## (C₆H₈N₂)(C₆Br₂F₄) [P1̄]
r²SCAN+rVV10 shifted to the HSE06 gap results
refractive index extrapolated to infinite wavelength: 1.75
ε∞: 3.05
589 nm refractive index: 1.79
Δn(λ → ∞): 0.296
birefringence (λ = 589 nm): 0.325
Abbe number: 26